Calculated properties

Within DFT-r2SCAN, BaSrPd2Zn2 (space group P-3m1) is found to have a ΔE$_{f}$ of -0.56 eV per atom.
CsHgInI6 (space group P312) was studied in MS-B86bl, where its ΔE$_{f}$ equals -0.66 eV per atom.
Ti$_{5}$Ir (space group #65) was studied in DFT-HSE06, where its ΔE$_{f}$ equals -0.35 eV per atom.
Ta$_{2}$HfMoP$_{4}$ (space group #25) was studied in DFT-HSE06 (remark: doubtful: it includes the strain energy of another functional's geometry), where its ΔE$_{f}$ equals -1.04 eV per atom.
Within AM05, W3VN4 (space group Pm) (remark: doubtful: it includes the strain energy of another functional's geometry) is found to have a ΔE$_{f}$ of -0.55 eV per atom.
Pb$_{2}$BiSbSe$_{5}$ (space group #8) was studied in PET-MAD-S 1.6 (machine-learned potential), where its ΔE$_{f}$ equals -0.46 eV per atom.
Within WC, Ba$_{2}$N$_{2}$Te (space group #12) is found to have a ΔE$_{f}$ of -1.22 eV per atom.
PbCd$_{3}$Se$_{2}$Te$_{2}$ (space group #8) was studied in rev-vdW-DF2, where its ΔE$_{f}$ equals -0.41 eV per atom.
Within DFT-r2SCAN, BaIn$_{2}$S$_{2}$Se$_{2}$ (space group #66) is found to have a ΔE$_{f}$ of -1.30 eV per atom.
Ag$_{3}$VS$_{3}$Se (space group #160) was studied in rMS-RPBEl, where its ΔE$_{f}$ equals -0.33 eV per atom.
Within DFT (LDA), Sc$_{2}$InGaO$_{6}$ (space group #164) (remark: doubtful: it includes the strain energy of another functional's geometry) is found to have a ΔE$_{f}$ of -2.81 eV per atom.
When LaAlO3 (R-3c) is measured, the formation enthalpy is -1801.6 kJ/mol (perovskite, 298 K). rhombohedral perovskite lanthanum aluminium oxide was studied in RPA@r2SCAN, where its ΔE$_{f}$ equals -3.64 eV per atom.
Within DFT (LDA), BaSrPdGa (space group #160) (remark: doubtful: it includes the strain energy of another functional's geometry) is found to have a ΔE$_{f}$ of -0.50 eV per atom.
MoNiSn (space group #194) was studied in DFT-PBEsol, where its ΔE$_{f}$ equals 0.03 eV per atom.
Within DFT-r2SCAN, Y2PtNi (space group P4/mmm) is found to have a ΔE$_{f}$ of -0.81 eV per atom.
Ga$_{3}$BNP$_{3}$ (space group #8) was studied in DFT (LDA), where its ΔE$_{f}$ equals -0.28 eV per atom.
Within DFT (LDA), RbKCa2P2 (space group P4mm) (remark: doubtful: it includes the strain energy of another functional's geometry) is found to have a ΔE$_{f}$ of -0.83 eV per atom.
TiIrAgCu (space group #216) was studied in optB86b-vdW, where its ΔE$_{f}$ equals -0.18 eV per atom.
Within PET-MAD-S 1.6 (machine-learned potential), Hg$_{3}$ZnS$_{4}$ (space group #121) is found to have a ΔE$_{f}$ of -0.42 eV per atom.
Within DFT-r2SCAN, Ba$_{2}$CaNbO$_{6}$ (space group #12) is found to have a ΔE$_{f}$ of -2.98 eV per atom.
Pb$_{6}$S$_{2}$TeSe$_{3}$ (space group #38) was studied in PET-MAD-S 1.6 (machine-learned potential), where its ΔE$_{f}$ equals -0.64 eV per atom.
B$_{5}$P$_{2}$AsSb$_{2}$ (space group #160) was studied in DFT-r2SCAN, where its ΔE$_{f}$ equals 0.05 eV per atom.
In$_{3}$AlP$_{4}$ (space group #160) was studied in MS-PBEl, where its ΔE$_{f}$ equals -0.32 eV per atom.
Within DFT-HSE06, V2GeO (space group R3m) (remark: doubtful: the cell isn't fully relaxed) is found to have a ΔE$_{f}$ of -0.97 eV per atom.